## •Si≡C3 defect near the SiO2/4H-SiC(11-20) interface, 0.8 Å from interface 1, 4H-SiC side
HSE06 results
remark: one site in one model; this method failed its lab check
transition level above valence band of 4H-SiC (+1/0): 1.57 eV
transition level below conduction band of 4H-SiC (+1/0): 1.56 eV
transition level above valence band of amorphous SiO2 (+1/0): 3.98 eV
transition level below conduction band of amorphous SiO2 (+1/0): 3.49 eV
transition level above valence band of 4H-SiC (0/-1): 2.82 eV
transition level below conduction band of 4H-SiC (0/-1): 0.31 eV